Compound & System & Method & Weight of W-centered 5d orbitals in the vertical-ionization hole orbital [%] & Weight of Cl-centered 3p orbitals in the vertical-ionization hole orbital [%] & r$_{rms}$ of the orbital vacated on vertical ionisation [angstrom] \\
\hline
gaseous WHCl3 & name: trichlorohydridotungsten & ωB97M-V//ωB97X-D3(BJ) & 73 & 24 & 1.6 \\
gaseous WHCl4 & name: tetrachlorohydridotungsten & ωB97M-V//ωB97X-D3(BJ) & 63 & 34 & 1.7 \\